DFT results

amorphous In-Ga-Zn oxide (In:Ga:Zn = 2:3:1), In atom (neighbours O at 2.09, 2.10, 2.10 and 2.25 Å; nearest metal Ga at 3.21 Å; 2.03 Å from the defect) with the most spin in its sphere at an O vacancy with one H 3.3 Å away (charge 0; as H on metal; the missing O was bonded to 2 In, 1 Ga and 1 Zn; the metals nearest to the vacant site are In at 1.9 Å, In at 2.0 Å, In at 2.6 Å, In at 2.8 Å and Ga at 3.4 Å) | r²SCAN (remark: not checked against measurements; a learned potential made the glass; this method's Ga and In couplings were 30 to 70% too small in two measured radicals; the isotropic part lacks core polarization; this form is never the stable one in HSE06) | isotropic ¹¹⁵In hyperfine coupling: 2015 MHz | principal ¹¹⁵In hyperfine value (smallest in size): 1966 MHz | principal ¹¹⁵In hyperfine value (middle in size): 1972 MHz | principal ¹¹⁵In hyperfine value (largest in size): 2107 MHz